Q: What does r²SCAN give for amorphous In-Ga-Zn-O (In:Ga:Zn = 2:1:1) (remark: a learned potential made the glass)?
A: The share of Ga atoms with coordination number 4 is 69 %, the share of Ga atoms with coordination number 5 is 28 % and the share of Ga atoms with coordination number 6 is 3 %.

Q: What does r²SCAN give for amorphous In-Ga-Zn-O (In:Ga:Zn = 2:1:3) (remark: a learned potential made the glass)?
A: The share of Ga atoms with coordination number 4 is 74 % and the share of Ga atoms with coordination number 5 is 26 %.

Q: What does r²SCAN give for amorphous In-Ga-Zn oxide (In:Ga:Zn = 1:1:4) (remark: a learned potential made the glass)?
A: The share of Ga atoms with coordination number 4 is 90 % and the share of Ga atoms with coordination number 5 is 10 %.

Task: estimate the r²SCAN result for a-GaZnO_x (Ga:Zn = 1:5) (remark: a learned potential made the glass).
Answer: share of Ga atoms with coordination number 4 92 % and share of Ga atoms with coordination number 5 8 %